Calculated properties

hybrid DFT (HSE06) predicts that Mg(OH)2 (magnesium hydroxide) [P-3m1, trigonal] has a theoretical bandgap in the monolayer limit of 4.79 eV.

DFT (r2SCAN) predicts that N_i migration in ZrO2 (zirconia) (monoclinic, triply positive) (remark: this method missed its lab check) has a migration energy within the (1 0 0) plane of 1.85 eV.